DFT results

When splitting of chemisorbed CH$_{3}$I into adsorbed CH$_{3}$ and an iodine adatom on Al-terminated Al$_{3}$Ti(110) is calculated with RPBE//rev-vdW-DF2, the reaction barrier measured from the adsorbed reactant is 0.69 eV and the E$_{TS}$ − E(gas-phase reactant) is 0.68 eV.
We ran DD-PBE0 on HSE06 geometries on a C-for-Si substitution next to a F-for-O substitution in alpha-quartz silica (P3$_{2}$21) (charge 0, spin 1/2, about C1 symmetry) and found that its total spin-up minus spin-down population of the C atoms is 0.69 electrons, its total spin-up minus spin-down population of the F atoms is 0.00 electrons, its total spin-up minus spin-down population of the O atoms is 0.29 electrons and its total spin-up minus spin-down population of the Si atoms is 0.02 electrons.
We ran GGA-PBEsol on LuNiSn (Pnma) (r2SCAN structure, axes b < a < c) and found that its ballistic conductance per unit area across the (001) plane is 0.344 ×10¹⁵ S/m², its ballistic conductance per unit area across the (100) plane is 0.415 ×10¹⁵ S/m², its ballistic conductance per unit area across the (010) plane is 0.542 ×10¹⁵ S/m², its ballistic conductance per unit area across the (110) plane is 0.504 ×10¹⁵ S/m², its ballistic conductance per unit area across the (101) plane is 0.390 ×10¹⁵ S/m² and its ballistic conductance per unit area across the (011) plane is 0.508 ×10¹⁵ S/m².
We ran RPBE on diffusion of the interstitial C along the Σ3 (111)[1-10] symmetric tilt grain boundary in CsCl-type NiAl (remark: not checked against measurements) and found that its E$_{segr}$ vs the same defect in bulk NiAl (<0 = bound) is -1.14 eV.
When a Ga atom (bonded to 4 O at 1.81 to 1.88 Å) in amorphous In-Ga-Zn oxide (In:Ga:Zn = 2:1:1) (defect-free, quenched sample 2) is calculated with r²SCAN (remark: such values missed their lab check; a learned potential made the glass; the sign means little, as η is near 1), the C_Q (e²qQ/h) of ⁷¹Ga is 14.7 MHz and the EFG asymmetry parameter η is 1.
When a N-for-O substitution next to a H interstitial in rutile tin dioxide (charge +1, spin 1/2, about Cs symmetry) is calculated with PBEsol on HSE06 geometries (remark: a lower, rearranged state exists), the total spin-up minus spin-down population of the H atoms is 0.00 electrons, the total spin-up minus spin-down population of the N atoms is 0.85 electrons, the total spin-up minus spin-down population of the O atoms is 0.17 electrons and the total spin-up minus spin-down population of the Sn atoms is -0.02 electrons.
We ran r²SCAN+rVV10 on an isolated Ru adatom on W(110) whose top layer contains Ni at a fraction of 1/4 (remark: this method missed its lab check on metal adatoms; the added element's arrangement is assumed) and found that its E$_{ad}$, free-atom reference (negative for exothermic adsorption) is -6.621 eV.
When SiH3Cl adsorbed on bare Si(100) slab with buckled Si–Si dimers in p(2×2) periodicity (1.18 nm² cell) is calculated with r²SCAN+rVV10, the E$_{ads}$ of the molecule (negative = bound) is -0.48 eV.
When a pair of C atoms occupying interstitial sites in ruthenium (P6$_{3}$/mmc) (96-site supercell) is calculated with PBEsol on rescaled r²SCAN geometries (remark: not checked against measurements; may not be converged with the cell's size; may not be converged with the k-mesh), the binding energy E$_{b}$ in the most energetically favorable arrangement identified (positive values indicate attraction) is 0.027 eV.
We ran scalar-relativistic r²SCAN on an isolated pair of neutral Ca and Te atoms (lowest electronic state found) and found that its E$_{HOMO}$ at R = 2 Å is -4.09 eV, its E$_{HOMO}$ at R = 2.2 Å is -4.41 eV and its E$_{HOMO}$ at R = 2.4 Å is -4.42 eV.
When the first transition state in the aqueous cleavage of the Hf-O bond of Hf(OH)3-OAl(OH)2(H2O) (a cluster model of doped or mixed HfO2) by HF (3 further explicit waters, etchant at 1 mol/L, a path on which the metal first binds the new group; at this point: Hf-F forms) is calculated with B3LYP-D4/C-PCM, the interatomic distance r(Hf-O) for the bond to the departing group is 2.179 Å, the magnitude of the unstable-mode frequency is 114 1/cm, the r(Hf–F, forming) is 2.819 Å and the angle of the bond being formed to the leaving-group bond is 60 degrees.
When the V + Pt system (two neutral atoms in free space) (lowest electronic state found, positive if the Pt end is positive) is calculated with scalar-relativistic r²SCAN, the dipole moment at R = 1.3 Å is 0.37 D, the dipole moment at R = 1.4 Å is 0.06 D, the dipole moment at R = 1.5 Å is -0.23 D, the dipole moment at R = 1.6 Å is -0.55 D, the dipole moment at R = 1.8 Å is -1.54 D and the dipole moment at R = 2 Å is -2.95 D.
We ran r²SCAN on an O vacancy with one H inside, in amorphous InZnO (cation ratio In:Zn = 5:1) (mean over sites, Fermi level at the conduction band minimum, against ½O2 and ½H2) (remark: a learned potential made the glass; not checked against measurements) and found that its formation energy of the defect in the +1 charge state is 2.46 eV.
We ran r²SCAN on H on an interstitial site at the Shockley partial with a 90° angle between Burgers vector and dislocation line in germanium (Fd$\bar{3}$m) (Burgers vector 1/6⟨112⟩, line along ⟨110⟩, glide plane (111), core structure: glide set, with the double-period reconstruction, one defect per 16.1 Å of line) and found that its H nearest-neighbour distance at the dislocation core (q = -1) is 1.58 Å, its q_Löwdin(H) at the dislocation core, defect charge q = -1 is -0.10 e, its distance r from the core center, most stable site, charge state -1 is 1.9 Å and its excess Voronoi volume of its most stable site in the clean dislocation core, for charge state -1 is 3.8 %.
We ran HSE06 ΔSCF on r²SCAN geometries on a Ga atom (neighbours O at 1.84, 1.85, 1.86 and 1.86 Å; nearest metal In at 3.04 Å; 1.95 Å from the defect) at an O vacancy (charge +2; the missing O was bonded to 2 In, 1 Ga and 1 Zn; nearest metals Zn at 1.9 Å, Ga at 2.0 Å, In at 2.3 Å, In at 3.1 Å and In at 3.6 Å) in underdense amorphous InGaZnO$_{4}$ of density 5.24 g/cm³ (remark: not checked against measurements; a learned potential made the glass; includes a lasting rearrangement of the glass; without the cell's charged background, about 0.2 eV higher per unit of positive charge) and found that its Ga 2p core-level shift (CLS) from the mean Ga binding energy in the pristine film is -0.59 eV.
When a surface Ti atom (bonded to 3 O, and to O of the adsorbate; 0.6 Å above the adsorbate-free surface's top heavy atom) beside adsorbed atomic O on TiN(111) with a complete O monolayer at the would-be N positions and 1/3 ML of H bound to O (coverage 1.08 per nm²) is calculated with r²SCAN ΔSCF on r²SCAN+rVV10 geometries (remark: its lab check passed, but had no case like this; an idealized termination; a bond of the surface opens), the Ti 2p3/2 chemical shift referenced to the substrate's own Ti 2p3/2 line is 1.38 eV, the initial-state part of BE(Ti 2p3/2) − BE(substrate Ti 2p3/2) is 1.04 eV and the final-state component of the Ti 2p3/2 CLS (referenced to the substrate line) is 0.34 eV.
When Cl on O's site next to a vacancy of O in monoclinic ZrO2 (P21/c) (charge -2, spin 1/2, on the O site with 4 Zr at a mean 2.21 Å and the O site with 3 Zr at a mean 2.09 Å, about C1 symmetry, nucleus: Zr with 6 O at 2.08 to 2.28 Å, 3.28 Å from the atom with the most spin) is calculated with HSE (remark: hardly checked against measurements for such a metal; much of the isotropic part may be the PAW potential's error; the isotropic part is numerically unsure by about 3 MHz; the orbital term is left out, and may be large; the isotropic part lacks core polarization), the ⁹¹Zr isotropic hyperfine coupling constant is -2.06 MHz.
When NbReSi (Ima2) (r2SCAN structure, axes c < a < b) is calculated with LAK + Boltzmann transport with a constant relaxation time (remark: the same calculation in r2SCAN missed its lab check on Hall coefficients for a constant mean free path; the mean Hall coefficient's sign depends on the scattering that is assumed), the ordinary Hall coefficient R$_{0}$ at 295 K in a weak field parallel to a (negative for electron-like carriers) is 13.4 ×10⁻¹⁰ m³/C, the ordinary low-field Hall coefficient R$_{H}$ for B ∥ b at 295 K (negative for electrons) is -15.4 ×10⁻¹⁰ m³/C, the ordinary part of the weak-field Hall coefficient at 295 K for H//c (R$_{H}$ < 0 if electron-like) is -1.55 ×10⁻¹⁰ m³/C and the directional mean of the ordinary Hall coefficient for ω$_{cτ}$ ≪ 1 at 295 K (R$_{H}$ < 0 for electrons) is -1.16 ×10⁻¹⁰ m³/C.
When H interstitial in amorphous In-Ga-O (In:Ga = 2:1) (180-atom sample no. 1, Fermi level at the conduction band minimum, against ½H2) is calculated with HSE (remark: a learned potential made the glass; not checked against measurements), the formation energy E^f[X^q] of the lowest-energy site, q = +1 is -1.33 eV, the formation energy E$_{f}$ at the most favorable site for charge -1, with the -1 state restricted to the hydride is 1.12 eV and the formation energy of a hydroxyl with two nearby trapped electrons at the most stable site in charge state -1 is 0.23 eV.
We ran r²SCAN on gallium nitride (P6$_{3}$mc) (wurtzite structure, in uniaxial strain normal to (11-20), lateral lattice held) and found that its stiffness of the softest long-wavelength acoustic mode at a tensile strain of 21% is 1.3 GPa.
We ran CCSD(T)//ωB97X-D3(BJ) on the gas-phase dissociative ionization e⁻ + SiH3(OEt) → SiH2(OEt)⁺ + H + 2 e⁻ (remark: not checked against measurements) and found that its thermochemical onset at 0 K is 10.81 eV.
When the reaction N(g) → N(surface) on initially unpassivated copper (100) surface with nitrogen adsorbed to an areal density of 11.8 atoms/nm² (1.01 nm² cell) is calculated with rev-vdW-DF2//r²SCAN+rVV10 (remark: r2SCAN+rVV10 missed its lab check; the slab may be too thin), the mean energy change of the reaction on going from zero to this coverage is -4.32 eV.
We ran scalar-relativistic r²SCAN on the Ga + Pt system (two neutral atoms in free space) (lowest electronic state found, head-on collision, by centre-of-mass energy) (remark: not checked against measurements) and found that its distance of closest approach at 300 eV is 0.898 Å, its distance of closest approach at 1000 eV is 0.668 Å and its distance of closest approach at 3000 eV is 0.4944 Å.
When NbAu$_{2}$ (P6/mmm) ((11-20) top surface, current along [0001], single crystal with fully diffuse surfaces) is calculated with PBEsol + a Boltzmann size-effect model (remark: not checked against measurements; its bulk resistivity comes from a calculation that missed its lab check; the phonons aren't converged; the lattice has imaginary phonons at 295 K in one or more functionals), the thin-film resistivity at 295 K and 5 nm thickness is 12.4 uOhm cm, the thin-film resistivity at 295 K and 10 nm thickness is 11.2 uOhm cm and the thin-film resistivity at 295 K and 20 nm thickness is 10.4 uOhm cm.